- baddeleyite-type HfO2, Ta(i) defect, charge -2, spin 1/2, about C1 symmetry, nucleus: O with 4 Hf at 2.15 to 2.27 Å and 1 Ta at 2.22 Å, 2.22 Å from the atom with the most spin: DD-PBE0 on HSE06 geometries (remark: this charge is never the stable one; the sign means little, as η is near 1) quadrupole coupling eQVzz/h of ¹⁷O 1.76 MHz
- α-quartz SiO2 in No. 154, Zr(Si)-Vac(O) pair, charge +1, spin 1/2, about C1 symmetry, nucleus: O with 2 Si at 1.58 to 1.64 Å, 1.58 Å from the atom with the most spin: r2SCAN on HSE06 geometries (remark: this charge is never the stable one) quadrupole coupling eQVzz/h of ¹⁷O -5.03 MHz, net spin on the atom (in its Voronoi cell) 0.074 electrons